1. MoZrN2 (P-6m2), ε_biax = +0.5% in the (0001) plane: PBE average DOS within approximately ±0.2 eV of the Fermi level 0.257 states/eV per atom, average band velocity magnitude at EF 2.447 10⁵ m/s
2. LiSr (Pm-3m): PBE+D3(BJ) average DOS within approximately ±0.2 eV of the Fermi level 1.017 states/eV per atom, average band velocity magnitude at EF 4.911 10⁵ m/s